1. reaction Mo(N(CH3)2)4* → Mo(CH3NCH2)(N(CH3)2)3* + H* on Mo(321) precovered with 10.8 H per nm², supercell area of 1.67 nm²: harmonic transition-state theory on r2SCAN+rVV10//rev-vdW-DF2 (remark: the same calculation in rev-vdW-DF2 missed its lab check on clean surfaces' barriers; the barrier may be too low, as DFT didn't follow the whole path; may be too fast, as any rise to the separated fragments isn't counted) log10 of the forward rate constant in s⁻¹ (200 °C) 8.7, log10 of the forward rate constant in s⁻¹ (300 °C) 9.3, log10 of the forward rate constant in s⁻¹ (400 °C) 9.8, log10 of the reaction probability per collision from the gas (300 °C, if the layer doesn't block it) 0.0
2. SiF₂N(CH₃)₂* → SiFN(CH₃)₂* + F* on the Mo/Si-terminated (110) surface of tetragonal MoSi₂: harmonic transition-state theory on RPBE//rev-vdW-DF2 log10 of the forward rate constant in s⁻¹ (200 °C) 4.2, log10 of the forward rate constant in s⁻¹ (300 °C) 6.0, log10 of the forward rate constant in s⁻¹ (400 °C) 7.2, log10 of the backward rate constant in s⁻¹ (300 °C, per site at unit coverages) 11.2
3. (101)-oriented α-cristobalite SiO₂ with a single-silanol surface concentration of 4.9 × 10¹⁴ cm⁻², Se atom (in C5H14OSbSeSi; bonded to Si and Sb) of the adsorbed product of the step O-Sb(OEt)2* + Se(SiMe3)2 → O-Sb(OEt)(Se(SiMe3))* + SiMe3(OEt) (earlier: Sb(OEt)3 binds at O-H and loses OEt as EtOH), coverage = 0.61/nm2: PBEsol ΔSCF on r2SCAN+rVV10 geometries (remark: not checked against measurements; the product may have lower forms; less sure, as electrons probably drifted into a level that the hole pulls down) core-level Se 3d5/2 binding-energy shift (relative to Se bonded to 2 Si in gaseous Se(SiMe3)2) -0.01 eV
4. intermediate 2 of the NH₂O⁻-induced Si-Si bond cleavage of Si(SiH₃)₂F-SiH₃, a cluster model of silicon, in water, 3 further explicit waters, etchant at 1 mol/L, associative path; at this point: adduct: ωB97M-V/SMD//B3LYP-D4 Si-Si Wiberg bond order (bond to the leaving group) 0.80, intrinsic atomic orbital charge on the central Si 0.91 e, intrinsic atomic orbital charge on the leaving Si 0.18 e